Computed values

Rh–CH2CHCH2 bond cleavage in adsorbed Rh(CH2CHCH2), giving Rh* + CH2CHCH2*, on Rh(100) / rev-vdW-DF2 (remark: this method puts whole depositions too far uphill) / reaction energy for separately adsorbed reactants and products -0.09 eV
fluorinated monoclinic HfO2(-111), with 18.3 F per nm², reaction Hf* + 4 F* + 3 Hdmae(g) → Hf vacancy + HfF(dmae)3(g) + 3 HF(g) (dmae = 2-dimethylaminoethoxide) at a top Hf atom (originally bonded to 6 F; already out on the surface, 6.3 Å from its lattice site), in a rebuilt form of the surface, 1.31 nm² cell / r2SCAN+rVV10 (remark: this method missed its lab check on which materials etch; the surface has many rebuilt forms, and lower ones may exist; the surface is metastable, as it has a lower form) / ΔE_overall per atom removed 2.43 eV
Al(N(CH3)2)3Cl adsorbed on Al/Cu-terminated θ-CuAl2(101) / rev-vdW-DF2 (remark: the surface itself rearranges) / adsorbate net charge from Bader charge analysis -1.11 e / work-function difference between the surface with and without the adsorbate, one adsorbate per 1.88 nm² -0.36 eV / largest harmonic frequency of the adsorbed species 3025 cm^-1
beta-silicon nitride in P6_3/m, iridium-on-silicon substitution (IrSi), charge -2, spin 1/2, about C1 symmetry, nucleus: Si with 4 N at 1.63 to 1.75 Å, 3.16 Å from the atom with the most spin / DD-PBE0 on HSE06 geometries (remark: the ground state is unsure) / Voronoi spin population of the atom 0.006 electrons
amorphous indium zinc oxide with an atomic In:Zn ratio of 2:1, O atom (neighbours In at 2.02 Å (which has 4 O), In at 2.08 Å (5 O), In at 2.32 Å (6 O), In at 2.44 Å (6 O); 2.48 Å from the defect) at an O vacancy (charge +2; the missing O was bonded to 3 In; nearest metals In at 2.3 Å, In at 2.3 Å, In at 2.4 Å, Zn at 3.1 Å and In at 3.6 Å), broadened by 1 eV, energy scale aligned to the experimental peak of ZnO / LAK with a full core hole on r2SCAN geometries (remark: such values missed their lab check; a learned potential made the glass) / oxygen K-edge photoabsorption onset (defined by σ reaching 0.25 Mb) 530.43 eV / E_centroid (O K-edge XAS, 528–548 eV) 538.08 eV / E_peak (O K-edge XAS, peak 1 of 3) 530.7 eV / E_peak (O K-edge XAS, 2nd of 3 peaks) 534.0 eV / O K-edge absorption peak energy (3rd of 3 peaks) 538.4 eV
monoclinic hafnia in P2_1/c, lanthanum-carbon pair (LaHf–CO), O site with Hf coordination number 4 and average bond distance 2.20 Å, supercell moment 1 μB for charge 0, 0 μB for charge -1 / HISS (remark: the host also self-traps holes; such barriers missed their lab check, and real ones can be far lower) / classical hole-capture energy barrier from the crossing of the configuration-coordinate curves, initial charge -1 1.57 eV / ΔE_b for h⁺ capture (Marcus), initial charge state -1 1.47 eV
amorphous HfO2 on an amorphous InGa3Zn2O8 substrate, Hf atom (bonded to 6 O at 2.04 to 2.24 Å; 3.4 Å from the defect's centre; at the interface) at an O vacancy with added N (charge +3; spin moment 2 μB; 0.1 Å into the amorphous HfO2 from the interface) in a stack / HSE06 ΔSCF (remark: atoms' shifts narrowly missed their lab check; one small model of the interface; the mean of any spin-split line; includes a wider rearrangement of the stack; atoms move off their sites; the frozen core made Hf's shifts 21% too large in test molecules) / Hf 4f binding energy shift relative to the average inside the defect-free amorphous HfO2 0.34 eV
amorphous indium zinc oxide with an atomic In:Zn ratio of 1:2, Zn atom (bonded to 4 O; 3.59 Å from the defect) at an O vacancy holding two H (charge +2; as one H on metal and a hydroxyl; the missing O was bonded to 2 In and 1 Zn; nearest metals Zn at 1.9 Å, In at 2.0 Å, In at 2.0 Å, In at 3.2 Å and Zn at 3.9 Å) / DFT-r2SCAN (remark: not checked against measurements; a learned potential made the glass; without the cell's charged background, about 0.2 eV higher per unit of positive charge; with the core hole its sign may differ) / Zn 1s binding energy shift in the initial-state approximation, relative to the Zn mean in the pristine film 0.31 eV / initial-state chemical shift of the Zn 1s XPS binding energy from the same atom's defect-free value 0.28 eV
aqueous [TiF3(OH)2]⁻/[TiF3(OH)2]²⁻ couple / LC-ωPBE-D3(BJ)/SMD//B3LYP-D4 with no outer waters and a literature proton hydration energy (remark: the same calculation in ωB97M-V/SMD missed its lab check; the method's mean absolute error on like measurements is 0.44 V) / standard electrode potential vs SHE -1.30 V
h-BN in P63/mmc, O on N's site next to Si on B's site, at the measured lattice, charge -2, atom: O with 2 B at 1.35 to 1.52 Å, part of the defect / PBEsol ΔSCF on r2SCAN geometries (remark: such values missed their lab check) / O 1s core-level shift with respect to O_N in the +1 charge state -6.83 eV
polar orthorhombic (Pca21) Hf0.5Zr0.5O2 with Sc on 12.5% of the cation sites and compensating vacancies on 3.12% of the O sites, clamped to the polar phase's (111) plane at +2% biaxial strain, in its own lowest orientation, one quasi-random Hf14Zr14Sc4O62 cell / HSE06 on r2SCAN+rVV10 geometries (remark: not checked against measurements; the polar phase is strongly distorted; the best-oriented polar phase is strongly distorted) / E_HOMO − E_HOMO(polar Pca2_1 film), anion-aligned 0.00 eV / conduction band edge relative to that of the polar Pca21 film, with levels aligned at the anions 0.00 eV
amorphous Ga2O3, nearest metal to an H on metal at an O vacancy holding one H (charge -1; with two electrons trapped on metals) / HSE06 on r2SCAN geometries (remark: such values missed their lab check; a learned potential made the glass; some sites aren't minima in HSE06; some sites include a lasting rearrangement of the glass) / mean absolute ⁷¹Ga quadrupolar coupling constant C_Q over 24 sites where that atom is Ga 25.7 MHz / smallest absolute ⁷¹Ga NQCC (C_Q) across 24 sites where that atom is Ga 11.8 MHz / maximum absolute ⁷¹Ga quadrupolar coupling constant C_Q among 24 sites where that atom is Ga 48.8 MHz / std. dev. (1σ) of abs(C_Q) for ⁷¹Ga over 24 sites where the atom is Ga 9.3 MHz / mean ⁷¹Ga NQCC magnitude C_Q, averaged over the 7 sites bonded to 3 O and 1 H 24.2 MHz / mean ⁷¹Ga NQCC magnitude C_Q, averaged over the 16 sites bonded to 4 O and 1 H 26.1 MHz